Q: What does HISS give for a single H₂O (molecular or dissociated into 2 OH) in a-GaZnO (Ga:Zn = 2:1) (remark: a learned potential made the glass; not checked against measurements, and a related check on crystals missed)?
A: The std. dev. over void-side sites of the hydroxyl-pair minus whole-molecule energy is 0.44 eV.